First-principles data

second intermediate in the aqueous cleavage of the Si-Si bond of SiH2(OH)-Si(OH)3 (a cluster model of silicon) by HF, 3 further explicit waters, etchant at 1 mol/L, associative path; at this point: with the bond broken and a new group on the center | B3LYP-D4/C-PCM | Si–Si distance to the leaving group 4.090 Å | silicon–fluorine distance in the new bond 1.638 Å | angle between the newly formed bond and the leaving-group bond 92 °
CH3CHC on Ru(0001) | RPBE//rev-vdW-DF2 (remark: the same calculation in rev-vdW-DF2 missed its lab check) | formation energy ΔEf with respect to gaseous CH4 and H2 2.80 eV
scission of surface-bound Mo(C6H6)(CO)2 into surface-bound Mo(CO)2 and C6H6 on Mo(110) | harmonic transition-state theory on r²SCAN+rVV10//rev-vdW-DF2 (remark: the same calculation in rev-vdW-DF2 missed its lab check on barriers; a much lower path may exist; DFT didn't follow the whole path) | log10(kf/s⁻¹) at 200 °C -10.4 | log10(kf/s⁻¹) at 300 °C -6.3 | log10(kf/s⁻¹) at 400 °C -3.4 | log10 of the backward rate constant in site⁻¹ s⁻¹ at 300 °C and unit coverages -8.5
gas-phase dissociative ionization e⁻ + GeMe3(SiH3) → GeMe2(SiH3)⁺ + CH3 + 2 e⁻ | r²SCAN-D4//ωB97X-D3(BJ) (remark: not checked against measurements) | reaction threshold energy from thermochemistry at 0 K 9.62 eV